Computed values

r2SCAN run on orthorhombic Y3MgRhIr2Zn2 (space group Amm2) finished: minimum rhodium–zinc bond distance d_min = 2.62 Å, minimum magnesium–rhodium bond distance d_min = 2.65 Å, minimum iridium–zinc bond distance d_min = 2.73 Å, minimum yttrium–rhodium bond distance d_min = 2.77 Å, minimum yttrium–iridium bond distance d_min = 2.89 Å
r2SCAN run on monoclinic LaZn11Ge (space group C2/m) finished: mean atoms-in-molecules (AIM) basin volume for La = 22.1 Å3, mean atoms-in-molecules (AIM) basin volume for Zn = 15.3 Å3, mean atoms-in-molecules (AIM) basin volume for Ge = 19.9 Å3
r2SCAN run on hexagonal PrCuSi (space group P63/mmc) finished: absorptive part of the interband relative permittivity at 0.5 eV = 32, absorptive part of the interband relative permittivity at 0.75 eV = 29, absorptive part of the interband relative permittivity at 1 eV = 43, absorptive part of the interband relative permittivity at 1.25 eV = 30, absorptive part of the interband relative permittivity at 1.5 eV = 18, absorptive part of the interband relative permittivity at 2 eV = 8.8
r2SCAN run on cubic Y4RuIn (space group F-43m) finished: reflection dip wavelength λ_dip = 630 nm, dip reflectance = 49 %
r²SCAN+rVV10 run on monoclinic Ta4OTe9I4 (space group C2/c) finished: Te 5p orbital occupancy per atom = 4.0, centre of gravity of the occupied Te 5p states with respect to the top of the valence band = -3.19 eV, I 5p orbital occupancy per atom = 5.3, centre of gravity of the occupied I 5p states with respect to the top of the valence band = -2.72 eV
r²SCAN+rVV10 run on monoclinic Na3LiPu2Te6 (space group C2/m) finished: magnitude of ms(Pu) with SOC = 4.30 μB
r2SCAN run on tetragonal Hf4CuSi (space group P4/mcc) finished: unscreened plasma energy of the conduction electrons = 3.00 eV, lowest of the three principal unscreened plasma energies = 2.52 eV, lowest plasmon frequency = 17.08 eV, solar absorptance of an opaque sample = 41 %, luminous transmittance T_lum for a 10 nm thin film = 27 %, bandwidth of hyperbolic dispersion = 0.00 eV
HSE06 run on orthorhombic KFeTiS3 (space group Cmcm) finished: theoretical minimum direct energy gap = 1.07 eV
r2SCAN run on ScZr2Fe4Ge4 (space group Immm) finished: mean atoms-in-molecules (AIM) basin volume for Sc = 11.6 Å3, mean atoms-in-molecules (AIM) basin volume for Zr = 14.3 Å3, mean atoms-in-molecules (AIM) basin volume for Fe = 13.5 Å3, mean atoms-in-molecules (AIM) basin volume for Ge = 19.8 Å3
r²SCAN+rVV10 run on monoclinic RbTlZn2Cl6 (space group C2/c) finished: E_form = -1.59 eV/atom
r2SCAN run on orthorhombic Fe2ZrIn (space group Pmma) finished: average Fe Bader charge = -0.40 e, average Zr Bader charge = 1.34 e, average In Bader charge = -0.55 e
r²SCAN with spin–orbit coupling run on hexagonal CsRbY2Se4 (space group P-6m2) finished: spin splitting of the valence band = 0.00 meV, spin splitting of the conduction band = 0.00 meV